First-principles data

Formula  Case  Method  Remark  Shift of the vacuum level from the unmodified surface (against the potential deep in the slab) [eV]
alpha-cristobalite SiO2(101) initially bearing 4.9 × 10¹⁴ F/cm², with one O replaced by 2 F at each of 2.5 × 10¹⁴ sites/cm²  periodic surface cell, 1.63 nm² in area  rev-vdW-DF2//r2SCAN+rVV10  -  0.08
initially bare bixbyite In2O3(111), after replacing 1.7 O per nm² by S  1.78 nm² cell  r2SCAN+rVV10  -  0.31
initially pristine α-Al2O3(0001) after substitution of 2 F for each of 2.9 O atoms per nm²  periodic surface cell, 1.37 nm² in area  RPBE//r2SCAN+rVV10  -  0.90
hydroxylated rutile SnO2(110), with 4.7 terminal OH and 4.7 bridging OH per nm², after replacing 0.8 OH per nm² by Cl  periodic surface cell, 1.29 nm² in area  r2SCAN+rVV10  sensitive to the slab's thickness  0.19
β-Si3N4(10-10) with 2.3 HF/nm² adsorbed on the bare surface  periodic surface cell, 1.32 nm² in area  HSE06//r2SCAN+rVV10  a rebuilt layer, which a real surface needn't reach  -0.28
Si(100)-(2×1), with one OH and one H on each dimer, and every OH on the same side of the row, after replacing 2.5 OH per nm² by F  1.18 nm² cell  RPBE//r2SCAN+rVV10  r2SCAN+rVV10 missed its lab check on level shifts  0.72
a rearranged form of fluorinated rutile TiO2(110), with terminal F and bridging F, after replacing 1.7 O per nm² by 2 F each  1.15 nm² cell  HSE06//r2SCAN+rVV10  a rebuilt layer, which a real surface needn't reach; sensitive to the slab's thickness  -0.03
initially bare AlN(10-10), after adsorbing 3.2 HBr per nm²  0.93 nm² cell  HSE06//r2SCAN+rVV10  -  1.18
dimerized Si0.5Ge0.5(100) (2×1) with one H at each end of every dimer, after O adsorption at an areal density of 19.6 atoms per nm²  periodic surface cell, 1.23 nm² in area  HSE06//r2SCAN+rVV10  a rebuilt layer, which a real surface needn't reach; one random arrangement of the alloy; r2SCAN+rVV10 missed its lab check on level shifts  0.36
hydroxylated (0001) face of hexagonal-phase La2O3 in a rearranged configuration with OH, after exchanging 0.8 OH per square nanometer for bromine  periodic surface cell, 1.20 nm² in area  RPBE//r2SCAN+rVV10  -  0.39
a rearranged form of fluorinated β-Ga2O3(010), with terminal F and bridging F, after replacing 2.2 O per nm² by 2 F each  1.37 nm² cell  RPBE//r2SCAN+rVV10  a rebuilt layer, which a real surface needn't reach  0.23
surface obtained by adsorbing 3.1 HCl per nm² on the bare (111) face of bixbyite-structured Y2O3  periodic surface cell, 1.94 nm² in area  HSE06//r2SCAN+rVV10  a rebuilt layer, which a real surface needn't reach  0.21